Relaxed structures from a DFT study of these cases:
- an O vacancy with added H near the interface of amorphous La2O3 on amorphous SiO2
- an O vacancy near the interface of amorphous La2O3 on amorphous SiO2

They can include metastable forms and reference structures, such as a clean host or a free molecule. Learned potentials proposed many of the starting structures, and made any amorphous part.

A periodic cell (HLa36O123Si35, charge +3), relaxed in HSE06:
195
Lattice="11 0 0 0 11 0 0 0 26.0342" pbc="T T T"
Si 1.363 3.801 0.001
La 4.901 10.492 0.033
O 0.741 8.115 0.182
O 5.762 8.221 0.285
La 1.327 0.649 0.36
O 4.564 5.935 0.438
O 7.38 10.835 0.613
La 8.754 2.889 0.721
La 10.395 6.158 0.671
O 9.932 0.451 0.794
O 2.711 3.225 0.754
O 0.058 3.455 0.901
O 2.973 10.063 1.067
La 2.652 7.381 1.267
O 5.557 3.394 1.845
O 8.752 5.008 2.115
O 0.868 6.291 2.446
O 5.334 10.716 2.421
La 7.24 9.14 2.528
O 1.275 0.831 2.706
O 8.511 2.092 2.821
La 6.503 5.375 2.966
O 9.518 8.737 3.036
La 3.002 3.738 3.106
La 10.089 0.121 3.275
O 2.795 8.158 3.411
La 3.09 10.529 3.412
La 6.319 1.575 3.471
O 6.381 7.624 4.048
La 9.762 4.049 4.067
O 4.47 5.185 4.233
La 0.323 7.689 4.192
O 3.635 1.977 4.29
O 7.8 10.561 4.399
O 1.304 3.828 4.689
O 7.294 4.184 4.677
O 10.271 1.864 4.948
O 0.691 10.097 4.945
La 4.122 7.424 5.265
La 1.457 1.698 5.529
O 10.249 5.828 5.574
O 6.244 1.604 5.806
O 3.547 10.06 5.791
La 7.604 8.665 6.054
La 5.476 3.877 6.214
O 1.819 7.526 6.173
La 8.533 1.213 6.326
La 1.533 5.202 6.646
O 5.582 8.207 7.021
La 1.579 9.675 7.01
O 3.882 5.57 7.127
La 5.102 10.965 7.257
O 1.732 2.869 7.515
O 8.925 3.14 7.617
O 7.52 10.507 7.556
O 10.703 0.354 7.748
La 9.04 5.672 7.747
O 8.986 8.013 7.759
O 6.649 5.037 7.937
O 5.231 2.292 8.263
O 3.047 0.006 8.52
O 0.186 5.225 8.521
La 5.134 6.62 8.778
La 10.766 2.613 8.966
La 9.395 9.96 9.133
La 3.21 2.344 9.315
La 7.234 3.058 9.301
O 9.021 1.42 10.038
O 8.685 4.753 10.147
O 4.529 8.737 10.122
H 3.982 7.944 10.409
O 0.274 8.989 10.482
O 1.256 3.555 10.619
La 1.011 5.825 10.602
O 3.157 6.61 10.623
La 2.521 9.972 10.824
O 2.508 1.123 11.116
O 6.171 6.596 11.114
O 8.444 9.825 11.342
O 4.176 3.644 11.363
O 6.56 2.306 11.507
La 6.364 8.844 11.78
La 8.59 1.184 12.223
La 8.052 5.398 12.176
Si 5.383 3.07 12.299
O 4.803 10.499 12.377
La 2 2.65 12.648
La 4.304 5.982 12.602
O 10.593 6.299 12.646
La 10.242 8.828 12.64
O 0.08 1.45 13.043
O 5.962 4.384 13.043
O 1.862 5.116 13.052
O 1.556 9.596 13.062
O 8.847 3.369 13.23
O 4.603 2.04 13.326
O 8.147 7.674 13.339
Si 4.706 0.433 13.669
Si 0.532 5.653 13.822
O 5.666 7.641 13.813
O 9.519 10.691 13.957
O 3.289 0.19 14.422
Si 10.626 0.76 14.451
Si 2.056 10.129 14.5
O 6.044 0.266 14.594
O 10.771 4.465 14.626
Si 7.088 7.718 14.595
Si 9.462 3.47 14.716
O 0.946 6.831 14.879
O 0.856 10.995 15.206
O 9.953 2.018 15.275
O 2.569 8.834 15.335
O 3.503 6.251 15.358
O 7.263 9.102 15.416
O 7.41 6.515 15.624
O 8.3 4.072 15.677
Si 2.253 7.303 15.716
Si 6.629 10.494 15.912
O 5.646 4.697 16.131
Si 7.232 5.088 16.356
Si 4.213 5.31 16.549
O 7.743 0.381 16.675
O 3.112 4.165 16.881
O 5.389 10.229 16.906
O 2.077 7.246 17.317
O 0.925 2.788 17.689
O 4.441 6.295 17.81
O 7.579 5.126 17.946
Si 8.22 1.115 18.035
O 9.828 1.283 18.112
Si 2.343 3.434 18.113
O 7.517 2.565 18.189
Si 3.315 7.327 18.378
Si 5.128 9.817 18.442
O 3.889 8.807 18.491
O 3.348 2.292 18.64
Si 10.71 2.493 18.733
O 9.73 3.782 18.893
Si 8.112 3.908 18.882
O 6.471 9.109 19.048
O 4.747 0.137 19.292
O 1.91 4.488 19.269
O 7.779 0.309 19.351
Si 3.67 1.212 19.794
O 2.852 6.84 19.819
Si 7.538 9.872 20.002
O 0.322 2.125 20.198
O 8.982 9.172 20.237
O 2.327 0.438 20.254
O 7.6 4.034 20.417
Si 2.406 5.436 20.465
O 4.278 2.053 21.049
Si 1.02 0.948 21.072
O 3.658 4.682 21.13
O 0.347 8.228 21.114
O 10.918 10.791 21.233
Si 10.203 9.354 21.302
O 6.759 10.08 21.404
O 1.333 5.858 21.613
Si 4.278 3.425 21.888
Si 7.333 3.834 21.983
Si 1.283 7.399 22.14
O 2.848 7.897 22.249
O 5.756 3.832 22.338
O 1.596 1.481 22.498
O 7.878 2.419 22.593
O 7.929 5.085 22.815
O 9.51 9.199 22.751
Si 6.242 9.989 22.89
O 4.707 9.535 23.145
O 3.48 3.205 23.298
Si 3.8 8.224 23.489
O 6.32 0.443 23.619
O 0.71 7.651 23.635
O 7.116 8.923 23.73
Si 2.409 2.044 23.773
Si 7.415 1.626 23.929
O 4.785 7.06 24.029
Si 8.688 8.627 23.979
Si 8.144 5.606 24.318
O 8.88 7.058 24.279
O 8.717 0.911 24.607
O 0.833 10.246 24.629
O 1.278 2.796 24.708
O 3.268 1.123 24.793
O 2.877 8.562 24.789
Si 1.184 8.726 24.789
O 6.785 2.573 25.067
O 9.076 4.696 25.217
O 6.728 5.829 25.151
O 9.116 9.337 25.365
Si 5.491 6.862 25.499
La 4.825 3.67 25.741
O 1.472 5.369 25.797
Si 8.788 10.843 25.869

A periodic cell (HLa36O123Si35, charge +2, net moment 1 μB), relaxed in HSE06:
195
Lattice="11 0 0 0 11 0 0 0 26.0342" pbc="T T T"
La 4.874 10.504 0.101
O 4.705 5.856 0.337
O 0.906 8.086 0.345
O 5.772 8.211 0.314
La 1.348 0.833 0.438
O 7.406 10.922 0.631
O 9.96 0.535 0.838
La 8.66 3.029 0.768
O 2.741 3.279 0.766
La 10.442 6.205 0.753
O 0.118 3.516 0.89
O 2.963 10.362 1.145
La 2.804 7.143 1.447
O 5.994 3.308 1.542
O 8.717 5.046 2.153
La 7.275 9.157 2.511
O 5.331 10.714 2.47
O 0.925 6.124 2.551
La 6.251 5.415 2.741
O 1.366 1.152 2.892
O 8.548 2.157 2.868
O 9.586 8.742 2.908
La 2.377 3.933 3.121
La 10.093 0.192 3.299
O 3.93 5.674 3.28
La 6.392 1.646 3.403
O 2.633 8.332 3.389
La 3.059 10.582 3.492
O 6.339 7.599 3.924
La 0.254 7.701 4.154
La 9.366 4.142 4.265
O 7.944 10.498 4.37
O 6.777 4.089 4.471
O 3.459 2.628 4.696
O 0.841 4.075 4.905
O 0.696 10.169 4.901
O 10.129 1.869 5.015
La 4.081 7.45 5.148
O 9.408 6.236 5.477
La 1.292 1.802 5.575
O 6.277 1.543 5.688
La 7.762 8.38 5.94
O 3.557 9.88 5.864
O 1.646 7.473 6.143
La 5.218 3.543 6.216
La 8.422 1.058 6.361
La 1.617 5.212 6.812
O 3.899 5.603 6.769
O 5.689 8.076 6.845
La 1.505 9.65 7.002
O 7.574 10.297 7.549
O 1.71 2.844 7.599
O 8.819 3.11 7.569
La 5.119 10.386 7.634
O 10.696 0.266 7.771
La 8.863 5.618 7.839
O 8.87 7.901 7.962
O 6.509 4.91 8.055
O 5.187 2.029 8.29
O 0.067 5.188 8.509
O 2.911 10.764 8.61
La 5.126 6.657 8.758
La 10.649 2.594 8.977
La 9.331 9.854 9.127
La 3.136 2.07 9.324
La 7.109 2.975 9.288
O 5.001 8.962 9.621
O 8.913 1.365 10.009
O 3.115 5.866 10.116
O 8.728 4.683 10.196
H 3.377 4.951 10.339
O 1.125 3.46 10.631
La 0.724 5.823 10.594
O 0.408 8.471 10.564
La 2.68 9.724 10.869
O 6.069 6.515 11.055
O 2.49 0.932 11.177
O 4.106 3.553 11.282
O 8.498 9.777 11.336
O 6.533 2.34 11.539
La 6.266 8.782 11.606
La 8.533 1.118 12.214
La 7.951 5.335 12.18
Si 5.303 3.07 12.282
O 4.876 10.521 12.353
La 1.926 2.583 12.588
La 4.225 6.054 12.688
O 10.502 6.216 12.719
La 10.228 8.743 12.656
O 10.977 1.448 13.025
O 5.842 4.394 13.038
O 1.831 5.124 13.03
O 1.49 9.622 13.06
O 8.793 3.335 13.245
O 4.545 2.033 13.317
O 8.126 7.613 13.303
Si 4.713 0.429 13.654
Si 0.506 5.597 13.847
O 5.652 7.57 13.821
O 9.502 10.639 13.977
O 3.316 0.12 14.414
Si 10.582 0.74 14.442
Si 2.026 10.134 14.482
O 6.045 0.321 14.608
O 10.79 4.371 14.637
Si 7.083 7.711 14.556
Si 9.436 3.433 14.713
O 0.911 6.765 14.929
O 0.863 0.053 15.19
O 9.894 1.977 15.289
O 2.475 8.832 15.347
O 7.255 9.117 15.347
O 3.486 6.28 15.378
O 7.433 6.551 15.643
O 8.298 4.088 15.677
Si 2.208 7.302 15.739
Si 6.647 10.503 15.887
O 5.652 4.743 16.144
Si 7.246 5.119 16.353
Si 4.227 5.366 16.568
O 7.767 0.362 16.689
O 3.123 4.239 16.939
O 5.421 10.216 16.897
O 2.078 7.269 17.351
O 0.955 2.853 17.726
O 4.466 6.366 17.816
O 7.597 5.133 17.945
Si 8.259 1.112 18.035
O 9.867 1.303 18.111
O 7.549 2.559 18.199
Si 2.371 3.492 18.165
Si 3.329 7.379 18.393
Si 5.169 9.84 18.44
O 3.903 8.861 18.51
O 3.386 2.333 18.636
Si 10.737 2.514 18.747
O 9.749 3.795 18.91
Si 8.131 3.917 18.877
O 6.508 9.126 19.055
O 4.813 0.182 19.271
O 7.849 0.303 19.364
O 1.962 4.513 19.365
Si 3.743 1.26 19.783
O 2.879 6.899 19.844
Si 7.579 9.874 20.021
O 0.36 2.139 20.206
O 2.408 0.488 20.267
O 9.019 9.168 20.294
O 7.614 4.073 20.405
Si 2.489 5.497 20.526
O 4.374 2.119 21.014
Si 1.082 0.97 21.069
O 3.798 4.77 21.12
O 0.355 8.209 21.234
O 0.008 10.787 21.192
Si 10.248 9.381 21.35
O 6.781 10.072 21.412
O 1.469 5.911 21.728
Si 4.376 3.482 21.867
Si 7.426 3.86 21.982
Si 1.35 7.453 22.263
O 2.892 8.023 22.313
O 5.852 3.843 22.373
O 1.632 1.491 22.511
O 8.014 2.436 22.525
O 8.058 5.101 22.799
O 9.575 9.359 22.813
Si 6.309 10.048 22.918
O 3.517 3.256 23.236
O 4.772 9.624 23.208
Si 3.866 8.313 23.546
O 6.41 0.524 23.578
Si 2.454 2.108 23.755
O 0.825 7.722 23.772
O 7.186 8.991 23.767
Si 7.54 1.671 23.88
O 4.852 7.116 23.999
Si 8.765 8.714 24.016
O 9.009 7.136 24.196
Si 8.279 5.684 24.284
O 8.797 0.922 24.598
O 1.334 2.899 24.668
O 3.327 1.234 24.8
O 0.915 10.275 24.826
O 6.925 2.688 24.95
O 3.01 8.645 24.899
Si 1.31 8.761 24.974
O 6.868 5.946 25.084
O 9.196 4.802 25.23
O 9.153 9.382 25.435
Si 5.576 6.879 25.453
La 4.881 3.591 25.659
O 1.543 5.445 25.832
Si 8.83 10.912 25.908
Si 1.412 3.873 26.013

A periodic cell (HLa36O123Si35, charge +2, net moment 1 μB), relaxed in HSE06:
195
Lattice="11 0 0 0 11 0 0 0 26.0342" pbc="T T T"
La 4.93 10.487 0.127
O 4.686 5.853 0.263
O 5.796 8.193 0.324
La 1.373 0.917 0.401
O 0.947 8.2 0.363
O 2.724 3.408 0.747
O 7.44 10.892 0.655
O 10 0.502 0.841
La 8.739 3.071 0.761
O 0.134 3.362 0.9
La 10.286 6.502 0.902
O 3.008 10.495 1.125
La 2.762 7.071 1.409
O 5.906 3.302 1.545
O 8.681 5.001 2.193
O 9.57 8.239 2.539
La 7.343 9.071 2.506
O 5.369 10.662 2.484
O 0.874 6.127 2.599
La 6.237 5.407 2.703
O 1.37 1.176 2.918
O 8.531 2.107 2.862
La 2.368 3.943 3.128
O 3.915 5.68 3.209
La 10.148 0.266 3.27
La 6.34 1.682 3.308
O 2.612 8.323 3.346
La 3.063 10.563 3.466
O 6.332 7.569 3.92
La 0.245 7.676 4.179
La 9.332 4.143 4.29
O 6.784 4.085 4.437
O 8.207 10.205 4.413
O 3.506 2.604 4.656
O 0.665 10.099 4.841
O 10.165 1.872 4.969
O 0.895 4.086 4.978
La 4.08 7.435 5.083
O 9.348 6.24 5.519
O 6.343 1.488 5.585
La 1.338 1.823 5.555
O 3.525 9.92 5.849
La 7.739 8.293 5.985
La 5.259 3.502 6.17
O 1.652 7.446 6.185
La 8.455 0.96 6.305
O 3.989 5.572 6.574
La 1.729 5.187 6.922
O 5.619 8.061 6.853
La 1.497 9.653 6.971
O 7.54 10.262 7.524
O 1.726 2.787 7.607
O 8.82 3.032 7.55
La 5.1 10.358 7.628
O 10.664 0.264 7.716
La 8.885 5.575 7.872
O 6.512 4.874 8.038
O 8.773 7.828 8.079
O 5.187 1.981 8.247
O 0.062 5.108 8.56
O 2.883 10.77 8.608
La 5.106 6.598 8.688
La 10.652 2.489 8.92
La 7.118 2.912 9.245
La 9.344 9.826 9.153
La 3.16 2.101 9.325
O 3.042 5.335 9.384
O 4.957 8.919 9.637
O 8.926 1.315 10.011
H 3.472 4.789 10.07
O 8.632 4.621 10.203
O 0.277 8.875 10.479
La 0.881 5.585 10.607
O 1.089 3.345 10.684
La 2.601 9.738 10.804
O 5.947 6.464 11.137
O 2.557 0.931 11.182
O 8.417 9.759 11.339
O 4.09 3.586 11.354
O 6.502 2.283 11.497
La 6.264 8.752 11.561
La 8.528 1.098 12.202
La 7.956 5.296 12.172
Si 5.305 3.016 12.284
O 4.815 10.383 12.402
La 10.235 8.746 12.601
La 1.956 2.482 12.654
O 10.587 6.197 12.669
La 4.299 5.967 12.858
O 10.969 1.404 13.028
O 5.875 4.297 13.093
O 1.867 5.005 13.091
O 1.488 9.601 13.055
O 8.779 3.311 13.244
O 4.555 1.952 13.29
O 8.135 7.583 13.287
Si 4.692 0.353 13.662
Si 0.529 5.56 13.842
O 5.661 7.577 13.846
O 9.479 10.609 13.965
O 3.274 0.128 14.423
Si 10.556 0.705 14.443
Si 2.003 10.112 14.483
O 6.024 0.261 14.609
O 10.75 4.378 14.641
Si 7.114 7.703 14.554
Si 9.419 3.415 14.715
O 0.937 6.729 14.923
O 0.83 0.01 15.197
O 9.884 1.957 15.28
O 2.483 8.816 15.336
O 3.507 6.285 15.407
O 7.293 9.099 15.361
O 7.452 6.53 15.631
O 8.278 4.055 15.686
Si 2.211 7.293 15.746
Si 6.663 10.479 15.893
O 5.651 4.758 16.169
Si 7.254 5.111 16.364
Si 4.237 5.386 16.617
O 7.772 0.382 16.662
O 5.457 10.188 16.924
O 3.126 4.271 16.981
O 2.078 7.282 17.355
O 0.958 2.886 17.727
O 4.473 6.403 17.848
Si 8.265 1.125 18.012
O 7.604 5.138 17.954
O 9.873 1.323 18.086
O 7.55 2.568 18.202
Si 2.368 3.514 18.197
Si 3.32 7.413 18.408
O 3.89 8.895 18.529
Si 5.176 9.851 18.471
O 3.383 2.349 18.646
Si 10.739 2.528 18.739
O 9.75 3.805 18.915
Si 8.133 3.921 18.891
O 6.493 9.129 19.122
O 4.828 0.212 19.273
O 7.862 0.3 19.328
O 1.957 4.521 19.407
Si 3.764 1.291 19.799
O 2.844 6.934 19.846
Si 7.593 9.899 20.039
O 0.363 2.143 20.191
O 2.438 0.519 20.303
O 9.03 9.186 20.299
O 7.622 4.072 20.421
Si 2.504 5.527 20.544
O 4.408 2.169 21.008
Si 1.094 0.998 21.077
O 3.861 4.832 21.073
O 0.352 8.211 21.25
O 0.041 10.796 21.183
Si 10.264 9.401 21.352
O 6.831 10.175 21.436
Si 4.403 3.543 21.847
O 1.508 5.932 21.768
Si 7.45 3.856 22.003
Si 1.365 7.483 22.284
O 2.901 8.068 22.307
O 5.872 3.874 22.396
O 1.61 1.565 22.51
O 8.015 2.418 22.532
O 8.121 5.063 22.833
O 9.583 9.418 22.809
Si 6.321 10.104 22.929
O 3.492 3.36 23.183
O 4.782 9.672 23.172
Si 3.885 8.363 23.531
O 6.4 0.56 23.638
Si 2.432 2.225 23.734
O 0.852 7.779 23.789
O 7.193 9.038 23.771
Si 7.558 1.689 23.912
O 4.878 7.169 23.97
Si 8.773 8.741 23.994
O 9.014 7.166 24.122
Si 8.316 5.708 24.298
O 8.811 0.923 24.618
O 1.321 3.03 24.636
O 3.327 1.377 24.783
O 0.961 10.348 24.792
O 3.047 8.698 24.894
O 6.978 2.731 24.975
Si 1.345 8.834 24.976
O 6.888 5.977 25.062
O 9.227 4.906 25.314
Si 5.585 6.888 25.425
O 9.182 9.375 25.424
La 4.855 3.576 25.619
O 1.38 5.527 25.924
Si 8.856 10.9 25.918
Si 1.345 3.948 26.03

A periodic cell (HLa36O123Si35, charge +1), relaxed in HSE06:
195
Lattice="11 0 0 0 11 0 0 0 26.0342" pbc="T T T"
La 4.933 10.462 0.049
Si 1.348 3.885 0.09
O 5.671 8.127 0.264
O 0.939 8.196 0.288
La 1.342 0.839 0.448
O 7.411 10.812 0.587
O 9.965 0.439 0.846
La 8.729 3.014 0.798
O 0.105 3.249 0.91
O 2.72 3.359 0.859
La 10.328 6.482 0.92
O 3.042 10.412 1.071
La 2.797 7.13 1.361
O 5.991 3.364 1.599
O 8.806 4.979 2.218
La 7.286 9.087 2.538
O 5.401 10.675 2.453
O 0.921 6.181 2.598
O 9.535 8.334 2.604
La 6.474 5.418 2.795
O 1.28 0.847 2.9
O 8.54 2.047 2.9
O 4.13 5.868 2.939
La 10.087 0.098 3.3
La 2.757 4.028 3.273
La 6.289 1.696 3.408
O 2.671 8.345 3.387
La 3.18 10.601 3.421
O 6.404 7.571 4.042
La 9.672 3.97 4.222
La 0.225 7.638 4.244
O 3.763 2.266 4.285
O 6.809 4.087 4.514
O 7.996 10.245 4.454
O 1.032 3.82 4.787
O 10.233 1.745 5.025
La 4.012 7.273 4.977
O 0.337 9.903 5.016
La 1.459 1.665 5.519
O 9.966 5.836 5.64
O 6.308 1.479 5.708
O 3.608 5.089 5.656
O 3.199 10.474 5.912
La 7.462 8.484 6.104
La 5.278 3.523 6.219
O 1.773 7.473 6.16
La 8.455 0.982 6.336
La 1.493 5.193 6.79
O 5.311 8.147 6.889
La 1.397 9.632 7.039
O 1.649 2.758 7.553
O 8.722 3.039 7.58
O 7.407 10.318 7.593
La 4.922 10.559 7.625
O 10.571 0.255 7.8
La 8.817 5.564 7.806
O 8.785 7.866 7.92
O 6.297 4.944 7.98
O 5.093 2.005 8.296
O 10.918 5.039 8.597
O 2.819 10.835 8.706
La 10.618 2.528 8.917
O 2.825 5.679 8.859
La 4.892 6.695 8.915
La 9.297 9.834 9.155
La 7.037 2.951 9.273
La 3.085 2.263 9.376
O 4.879 9.006 9.769
O 8.886 1.374 10.041
O 8.398 4.684 10.148
La 1.162 5.675 10.424
O 0.242 8.916 10.465
O 1.163 3.39 10.636
La 2.659 9.82 10.82
O 2.61 1.028 11.238
O 5.92 6.55 11.167
H 3.039 7.221 11.249
O 4.101 3.655 11.44
O 8.403 9.786 11.351
O 6.467 2.26 11.532
La 6.265 8.829 11.624
La 8.517 1.122 12.208
La 7.987 5.345 12.163
Si 5.313 3.042 12.335
O 4.778 10.421 12.451
O 10.622 6.252 12.611
La 10.266 8.764 12.572
La 1.949 2.562 12.665
La 4.319 5.967 12.85
O 10.988 1.409 13.015
O 5.937 4.321 13.115
O 1.913 5.07 13.056
O 1.524 9.599 13.079
O 8.804 3.346 13.219
O 8.149 7.616 13.301
O 4.554 2.001 13.369
Si 4.681 0.397 13.707
Si 0.554 5.607 13.771
O 5.671 7.621 13.871
O 9.483 10.629 13.967
Si 10.569 0.72 14.429
O 3.285 0.143 14.495
Si 2.017 10.122 14.509
O 6.044 0.283 14.613
O 10.799 4.397 14.568
Si 7.129 7.731 14.565
Si 9.46 3.448 14.681
O 0.955 6.747 14.896
O 0.829 0.018 15.204
O 9.914 1.992 15.261
O 3.522 6.276 15.401
O 2.496 8.822 15.366
O 7.315 9.121 15.385
O 7.466 6.559 15.645
O 8.336 4.101 15.669
Si 2.223 7.288 15.738
Si 6.686 10.507 15.894
O 5.688 4.758 16.158
Si 7.289 5.129 16.355
O 7.804 0.413 16.642
Si 4.266 5.375 16.599
O 5.479 10.234 16.93
O 3.168 4.246 16.968
O 2.094 7.25 17.349
O 0.987 2.866 17.726
O 4.503 6.392 17.829
O 7.637 5.155 17.948
Si 8.285 1.147 17.998
O 9.894 1.326 18.101
O 7.581 2.595 18.18
Si 2.398 3.501 18.186
Si 3.346 7.395 18.388
O 3.907 8.883 18.488
Si 5.183 9.854 18.462
O 3.404 2.337 18.656
Si 10.766 2.531 18.746
O 9.785 3.817 18.902
Si 8.167 3.938 18.885
O 6.501 9.129 19.108
O 4.817 0.19 19.294
O 7.84 0.322 19.298
O 1.978 4.524 19.376
Si 3.762 1.278 19.817
O 2.897 6.914 19.832
Si 7.602 9.916 20.01
O 0.378 2.156 20.206
O 9.049 9.218 20.236
O 2.428 0.516 20.313
O 7.664 4.069 20.418
Si 2.517 5.516 20.529
O 4.408 2.146 21.026
Si 1.098 1.008 21.105
O 3.841 4.797 21.094
O 0.346 8.223 21.177
O 0.033 10.814 21.206
Si 10.259 9.41 21.319
O 6.867 10.191 21.415
O 1.495 5.943 21.719
Si 4.406 3.518 21.873
Si 7.466 3.84 22
Si 1.354 7.498 22.218
O 2.877 8.107 22.216
O 5.887 3.868 22.363
O 1.628 1.569 22.533
O 8.02 2.4 22.528
O 8.137 5.03 22.846
O 9.552 9.373 22.757
Si 6.32 10.119 22.895
O 4.766 9.713 23.077
O 3.523 3.323 23.22
Si 3.879 8.393 23.43
O 6.391 0.567 23.614
O 0.836 7.783 23.719
Si 2.459 2.193 23.782
O 4.912 7.22 23.81
O 7.173 9.052 23.754
Si 7.557 1.681 23.916
Si 8.75 8.715 23.962
O 8.97 7.141 24.09
Si 8.283 5.685 24.316
O 8.806 0.898 24.607
O 1.369 2.991 24.702
O 0.959 10.351 24.737
O 3.359 1.329 24.809
O 3.039 8.694 24.796
Si 1.338 8.835 24.908
O 6.973 2.713 24.982
O 6.831 5.954 25.031
Si 5.497 6.858 25.305
O 9.18 4.908 25.362
O 9.199 9.343 25.377
La 4.846 3.551 25.708
Si 8.844 10.852 25.894
O 1.338 5.463 25.981
O 4.49 5.818 26.014

A periodic cell (HLa36O123Si35, net moment 1 μB), relaxed in HSE06:
195
Lattice="11 0 0 0 11 0 0 0 26.0342" pbc="T T T"
O 4.564 5.755 0.009
Si 1.347 3.863 0.079
La 4.865 10.427 0.101
O 0.964 8.147 0.348
O 5.695 8.096 0.266
La 1.308 0.857 0.479
O 7.387 10.806 0.595
O 9.955 0.387 0.847
La 8.688 2.987 0.786
O 0.091 3.236 0.876
O 2.705 3.323 0.861
La 10.311 6.424 0.942
O 2.984 10.467 1.11
La 2.788 6.953 1.415
O 6.114 3.24 1.547
O 8.768 4.93 2.218
La 7.231 8.937 2.425
O 5.355 10.537 2.45
O 0.882 6.096 2.627
O 9.478 8.197 2.568
La 6.455 5.255 2.832
O 8.601 2.013 2.85
O 1.296 0.937 2.951
O 4.081 5.643 2.955
La 10.05 0.042 3.31
La 2.701 3.754 3.349
La 6.377 1.453 3.444
O 2.767 8.251 3.377
La 3.077 10.553 3.485
O 6.374 7.458 3.994
O 4.166 2.28 4.133
La 9.59 3.844 4.254
La 0.129 7.533 4.25
O 7.89 10.249 4.282
O 6.993 4.012 4.587
O 0.99 3.572 4.901
O 0.384 9.807 4.857
La 3.99 7.088 4.955
O 10.061 1.597 5.08
O 10.079 5.69 5.644
O 3.547 4.888 5.667
O 6.316 1.33 5.795
La 1.178 1.465 5.862
La 7.354 8.601 5.997
O 2.995 10.713 5.955
La 5.303 3.405 6.134
O 1.788 7.32 6.077
La 8.462 0.991 6.579
La 1.379 5.095 6.729
O 5.195 8.181 6.833
La 1.294 9.399 7.042
O 9.051 7.98 7.397
O 8.708 3.136 7.545
La 4.805 10.587 7.631
O 10.558 0.045 7.663
O 7.326 10.248 7.678
O 1.438 2.795 7.771
La 8.784 5.676 7.767
O 6.268 4.999 8.053
O 4.935 2.07 8.268
O 10.873 5.26 8.601
O 2.74 10.109 8.641
La 4.889 6.777 8.94
O 2.876 5.518 8.966
La 9.266 9.634 9.098
La 10.495 2.871 9.221
La 6.981 2.983 9.22
La 3.123 3.026 9.39
O 5.019 9.084 9.828
O 8.801 1.407 9.952
O 8.573 4.461 10.116
La 1.028 6.11 10.399
O 0.138 8.522 10.411
O 1.095 3.724 10.75
La 2.885 10.006 10.842
O 2.647 1.311 10.937
O 5.872 6.527 11.174
H 3.074 7.37 11.216
O 8.484 9.899 11.371
O 6.478 2.429 11.522
O 4.123 3.825 11.572
La 6.398 8.812 11.601
La 8.014 5.4 12.031
La 8.495 1.167 12.145
Si 5.363 3.17 12.408
O 4.924 10.566 12.385
La 1.961 2.669 12.594
La 10.235 8.761 12.55
O 10.696 6.296 12.65
O 0.002 1.477 12.925
La 4.313 6.043 12.865
O 1.552 9.671 12.999
O 8.83 3.426 13.181
O 5.994 4.428 13.199
O 1.983 5.116 13.209
O 8.183 7.614 13.34
O 4.61 2.08 13.393
Si 4.759 0.472 13.685
Si 0.592 5.651 13.836
O 5.694 7.697 13.879
O 9.501 10.698 13.925
Si 10.588 0.793 14.348
O 3.34 0.161 14.407
Si 2.037 10.182 14.435
O 6.085 0.337 14.636
O 10.787 4.465 14.616
Si 7.145 7.757 14.582
Si 9.454 3.509 14.652
O 0.947 6.804 14.971
O 0.872 0.116 15.114
O 9.929 2.045 15.204
O 2.48 8.895 15.333
O 3.541 6.373 15.448
O 7.358 9.153 15.39
O 8.313 4.119 15.657
O 7.448 6.601 15.689
Si 2.229 7.371 15.763
Si 6.708 10.524 15.9
O 5.677 4.794 16.194
Si 7.284 5.152 16.356
Si 4.265 5.436 16.623
O 7.816 0.407 16.687
O 5.476 10.231 16.909
O 3.154 4.313 16.976
O 2.111 7.364 17.378
O 1.007 2.888 17.734
O 7.654 5.165 17.949
O 4.5 6.426 17.877
Si 8.312 1.158 18.021
O 9.921 1.342 18.095
O 7.603 2.603 18.18
Si 2.41 3.539 18.188
Si 3.354 7.443 18.429
Si 5.214 9.886 18.455
O 3.433 2.38 18.638
O 3.941 8.918 18.56
Si 10.787 2.546 18.749
O 9.804 3.829 18.907
Si 8.185 3.948 18.88
O 6.551 9.173 19.07
O 4.862 0.242 19.265
O 7.896 0.358 19.35
O 1.986 4.54 19.397
Si 3.792 1.313 19.793
O 2.878 6.939 19.858
Si 7.627 9.936 20.02
O 0.395 2.16 20.209
O 2.459 0.54 20.277
O 9.065 9.224 20.261
O 7.679 4.066 20.41
Si 2.518 5.534 20.553
O 4.424 2.175 21.011
Si 1.131 1.008 21.091
O 3.846 4.821 21.118
O 0.337 8.208 21.228
O 0.078 10.802 21.189
Si 10.276 9.418 21.343
O 6.842 10.165 21.404
O 1.493 5.936 21.748
Si 4.423 3.534 21.879
Si 7.486 3.821 21.99
O 5.908 3.88 22.348
Si 1.347 7.485 22.27
O 2.866 8.098 22.254
O 1.665 1.549 22.523
O 8.025 2.366 22.497
O 8.181 4.999 22.827
O 9.567 9.423 22.782
Si 6.315 10.09 22.895
O 4.765 9.684 23.089
O 3.549 3.307 23.224
Si 3.873 8.376 23.466
O 6.396 0.541 23.597
O 7.179 9.009 23.722
Si 2.481 2.178 23.784
O 4.887 7.185 23.836
O 0.845 7.761 23.774
Si 7.559 1.657 23.893
O 9.011 7.13 24.019
Si 8.758 8.702 23.951
Si 8.32 5.681 24.287
O 8.794 0.872 24.609
O 1.381 2.978 24.683
O 3.37 1.31 24.812
O 3.05 8.694 24.837
O 0.947 10.317 24.79
O 6.971 2.716 24.923
O 6.874 5.978 24.988
Si 1.345 8.809 24.977
O 9.2 4.905 25.343
Si 5.522 6.823 25.311
O 9.156 9.308 25.389
La 4.861 3.473 25.756
Si 8.82 10.828 25.902
O 1.355 5.438 25.968
